At the HSE06 level, a substitutional lithium impurity at the silicon site (LiSi) in zinc-blende Ge$_{0.5}$Si$_{0.5}$ [F-43m, cubic] shows a closest lithium–germanium distance, charge state -2 of 2.32 angstrom, a displacement of Li from the lattice site in charge state -2 of 0.24 angstrom, a closest lithium–germanium distance, charge state -3 of 2.26 angstrom and a displacement of Li from the lattice site in charge state -3 of 0.25 angstrom.